DFT results

1. TiNb6Al in Amm2: r²SCAN DOS within ~0.2 eV of EF 1.052 states/eV per atom
2. MnFe₂Co in No. 139: r²SCAN-L DOS within ~0.2 eV of EF 1.178 states/eV per atom, mean Fermi speed 2.860 10⁵ m/s, near-EF spin polarization 8.77 %, largest single-site spin moment (m_max) 1.813 μ_B